compound  space group  method  volume per atom [Å³ per atom]
ordered CrSe1.5S0.5  No. 6  r2SCAN+rVV10  19.6
Cu1 O7 P2 Pd1  No. 9  r2SCAN+rVV10  11.8
Al1 Cu5 O4  No. 123  DFT-r2SCAN  10.8
Ag1 Ba1 Mo1 P3  No. 6  DFT-r2SCAN  22.0